DFT results

Calculations on monoclinic calcium cobalt carbide (CaCoC) (#14) with r²SCAN yield a shear modulus of 45 GPa and a Young's modulus of 119 GPa.
Calculations on monoclinic barium nickel thorium oxide (Ba2NiThO6) (#12) with r²SCAN yield a shear modulus of 42 GPa and a Young's modulus of 113 GPa.
With r²SCAN, we obtain for orthorhombic manganese iron nickel boride (Mn2FeNiB4) (#51) a shear modulus of 167 GPa and a Young's modulus of 404 GPa.
Calculations on rhombohedral holmium chromium oxide (Ho3CrO6) (#148) with r2SCAN+U yield a shear modulus of 70 GPa and a Young's modulus of 184 GPa.
With r²SCAN, we obtain for Sr4CaFe5O15 (P4/m) a shear modulus of 104 GPa and a Young's modulus of 255 GPa.
With r2SCAN+U, we obtain for CuRh2O4 (I41/amd) a shear modulus of 52 GPa and a Young's modulus of 141 GPa.
With r2SCAN+rVV10, we obtain for rhombohedral barium titanium borate (#148) a shear modulus of 37 GPa and a Young's modulus of 100 GPa.
Calculations on zinc blende iron mononitride with GGA-PBEsol yield a shear modulus of 78 GPa and a Young's modulus of 215 GPa.
With r2SCAN+U, we obtain for hexagonal CoFe3In3SnO12 (#186) a shear modulus of 72 GPa and a Young's modulus of 191 GPa.
With r²SCAN, we obtain for WFe (Pm-3m) a shear modulus of 100 GPa and a Young's modulus of 264 GPa.
Calculations on AgFe4F14 (P21/c) with r2SCAN+U yield a shear modulus of 14 GPa and a Young's modulus of 40 GPa.
Calculations on tetragonal manganese ruthenium phosphide (Mn2RuP) (#123) with r²SCAN yield a shear modulus of 60 GPa and a Young's modulus of 160 GPa.